DFT results

| crystal | space group | case | method | remark | result |
|---|---|---|---|---|---|
| CdMgS6Zn4 | No. 8 | - | DFT-PBEsol | - | relative permittivity ε_r (electronic contribution, averaged over directions) 5.671; directionally averaged long-wavelength refractive index 2.381 |
| ordered Zr0.5Ti1.5NbSb | No. 107 | - | DFT-r2SCAN | - | heat of formation -0.4 eV per atom |
| FeCoNi3 | I4mm | - | MEAM (force field) | - | stiffness matrix element C44 95.20 GPa; ν_VRH 0.321; polycrystalline longitudinal sound velocity 5.837 km s⁻¹; transverse wave speed c_T in a polycrystalline solid 2.997 km s⁻¹; elastic Debye temperature θ_D 447.1 K |
| BaNi2O8P2 | No. 148 | germanium atom occupying a phosphorus lattice site (Ge_P), on 1 of 8 sublattice sites | PBEsol+DMFT | not the ground state | max. long-lived d moment (PM state) 1.872 μ_B; highest instantaneous on-site magnetic moment of the d electrons 1.906 μ_B |